interstitial oxygen just below the Ni/Si-terminated (010) surface of NiSi, lattice axes b < a < c, O coverage 10.4 nm⁻² (6 atoms per cell), most weakly bound adatom in its most stable site between 2.15 and 4.3 Å deep, other adatoms remaining on the surface by rev-vdW-DF2 => height of O above the clean surface's top atoms -2.00 Å, distance from O to the nearest Si 1.74 Å, distance from O to the nearest Ni 1.92 Å, distance from O to the nearest other O of the layer 3.42 Å, Bader charge of O -1.53 e